With optB88-vdW, we obtain for the (100) surface of WRh2Co in Ama2 (8.5 Å film) a vacuum work function of 5.19 eV.
Calculations on MgCdZn2Se4 in Cm with HSE06 yield a computed E_gap of 2.24 eV.
Calculations on ytterbium cobalt nickel silicide (Yb₂Co₃NiSi₄) in No. 21 with PBEsol yield an E_form of -0.80 eV/atom.
With WC, we obtain for the Ga₂Al₂NP₃(010) surface in No. 8 (3.7 Å thick film) (remark: doubtful: it includes the strain energy of another functional's geometry) a surface energy of 0.68 J/m^2.
With r²SCAN, we obtain for an Au atom occupying an Al lattice site (site 4 of 4) in kyanite (Al₂SiO₅) in No. 2 (1 in every 8 substituted) a cell spin magnetic moment of 2 μB and a largest single-site spin moment (m_max) of 0.969 μB.
Calculations on YRhNiB₂C in No. 119 with MACE-MPA-0 (machine-learned potential) yield a Hill shear modulus of 73.32 GPa, a VRH Young's modulus of 193.4 GPa, a C11 of 262.0 GPa, a C12 of 151.0 GPa, a C13 of 121.0 GPa and a C33 of 294.5 GPa.
Calculations on a Cd atom occupying a Sb lattice site (5-fold site) in strontium rhodium bismuth antimonide (Sr₂Rh₄BiSb₃) in No. 21 (1 in every 9 substituted) with r²SCAN yield a substitution energy E_sub of 1.42 eV.
With PBEsol, we obtain for neutral interstitial Al in intermetallic Sr₂In₂Al in No. 12 (supercell of 30 atoms) a density of states within about 0.4 eV of the Fermi energy of 0.504 states/eV per atom.